Computed values

We ran r2SCAN on Ti3SnC [Cmcm] and found that its K0 is 140 GPa.
We ran r2SCAN+rVV10 on kingite (Al3(PO4)2F3·7H2O) and found that its K0 is 58 GPa.
When KCr3S5 [C2/m] is calculated with r2SCAN, the K0 is 58 GPa.
We ran r2SCAN on CrCoAl12 [Amm2] and found that its K0 is 108 GPa.
When C8H18Cl2N2O2Zn [P-1] is calculated with r2SCAN+rVV10, the K0 is 14 GPa.
We ran r2SCAN on Ti2ZnIn [P4/mmm] and found that its K0 is 106 GPa.
When MnNi2ZnN [P4/mmm] is calculated with r2SCAN, the K0 is 182 GPa.
When Pd6BiSb2 [P-62m] is calculated with r2SCAN, the K0 is 128 GPa.
We ran r2SCAN+U on Ba2Ni3O8 [C2/m] and found that its K0 is 121 GPa.
When SrCa6La [C2/m] is calculated with r2SCAN, the K0 is 17 GPa.
We ran r2SCAN on Sc2NbC2 [R-3m] and found that its K0 is 129 GPa.
We ran r2SCAN on HfRh4Zn3 [P4/mmm] and found that its K0 is 197 GPa.
When C4H12Cl4FeP [P63mc] is calculated with r2SCAN+rVV10, the K0 is 9 GPa.
We ran r2SCAN+U on Ca3Mo2Si3O12 [Ia-3d] and found that its K0 is 146 GPa.
We ran r2SCAN+rVV10 on lead monoselenide [Pm-3m] and found that its K0 is 58 GPa. In experiments on PbSe (cubic, Fm-3m), the bulk modulus is 47.7 GPa (from elastic constants).
We ran r2SCAN+rVV10 on MgGaAlTe2Se2 [P1] and found that its K0 is 35 GPa.